First-principles data

HSE06 hybrid DFT gives In₂AlGaP₂As₂ (P2) a mean distance from Ga to its 4 nearest neighbours of 2.439 Å and a mean distance from Al to its 4 nearest neighbours of 2.433 Å.